DFT results

With DFT (r2SCAN), we obtain for La2Ga6Sn in P-3m1 a magnitude of the Ga quadrupole coupling constant of 21.4 MHz, a highest ν_NQR(Ga) of 11.5 MHz, an EFG V_zz (Sn) of -0.73 ×10²¹ V/m² and a Sn quadrupolar asymmetry parameter η_Q of 0.00.

Calculations on Rb₃HClF in P2₁/m, monoclinic with r2SCAN+rVV10 yield a magnitude of the Cl quadrupole coupling constant of 0.543 MHz, a highest ν_NQR(Cl) of 0.273 MHz, an EFG V_zz (F) of -0.26 ×10²¹ V/m² and a F quadrupolar asymmetry parameter η_Q of 0.63.

Calculations on Li2CaRuF8 in Cmmm with DFT (r2SCAN) yield a magnitude of the Ca quadrupole coupling constant of 5.38 MHz, a highest ν_NQR(Ca) of 1.05 MHz, an EFG V_zz (Ru) of 13.7 ×10²¹ V/m², a Ru quadrupolar asymmetry parameter η_Q of 0.15, a magnitude of the Ru quadrupole coupling constant of 152 MHz and a highest ν_NQR(Ru) of 45.5 MHz.

Calculations on Sc₂MgAl in P4/mmm, tetragonal with DFT (r2SCAN) yield a magnitude of the Mg quadrupole coupling constant of 3.45 MHz, a highest ν_NQR(Mg) of 1.04 MHz, an EFG V_zz (Al) of -2.10 ×10²¹ V/m², an Al quadrupolar asymmetry parameter η_Q of 0.00, a magnitude of the Al quadrupole coupling constant of 7.46 MHz and a highest ν_NQR(Al) of 2.24 MHz.